According to PET-OMat-S (machine-learned potential), a freestanding sheet of NbSeTe (remark: without LO-TO splitting) has a highest phonon wavenumber at q = 0 (without LO–TO splitting) of 260 1/cm.
At the DFT (PBEsol) level, ZrTi2N3 (I4/mmm) (remark: without LO-TO splitting) shows a highest phonon wavenumber at q = 0 (without LO–TO splitting) of 600 1/cm.